Calculated properties

CSi5 (space group Imm2) by DFT (r2SCAN) => bulk modulus 119 GPa
HfTiAu (space group P4/nmm) by hybrid DFT (HSE06) => bulk modulus 143 GPa
RbK2TlBr4 (space group P2/m) by SevenNet-l3i5 (machine-learned potential) => bulk modulus 14 GPa
In3BAs3Sb (space group Pmm2) by PET-MAD-S 1.6 (machine-learned potential) => bulk modulus 57 GPa
TiWN (space group Imma) by DFT (PBEsol) => bulk modulus 272 GPa
InAl2 (space group R-3m) by HSE12s => bulk modulus 46 GPa
FrBiF6 (space group R-3) by SOGGA => bulk modulus 11 GPa
Sr2SbBr (space group P4/mmm) by AM05 => bulk modulus 31 GPa
rock-salt CdO by PET-OMAD-S (machine-learned potential) => bulk modulus 138 GPa; vs expt.: bulk modulus = 140 GPa
BaMg2Sb2 (space group I4/mmm) by PET-OMAD-S (machine-learned potential) => bulk modulus 35 GPa
Ti5Cu3 (space group P-4m2) by PET-OMat-S (machine-learned potential) => bulk modulus 119 GPa
SrCaMgBiSb (space group Cmc21) by DFT (PBEsol) => bulk modulus 36 GPa
MnFe2Ni (space group R-3m) by MACE-MPA-0 (machine-learned potential) => bulk modulus 155 GPa
Ba2ZnGe (space group R3m) by DFT (PBEsol) => bulk modulus 21 GPa
YZn2 (space group P-62m) by DFT (PBEsol) => bulk modulus 75 GPa
FePt4Ni4 (space group I4/mmm) by MACE-MPA-0 (machine-learned potential) => bulk modulus 226 GPa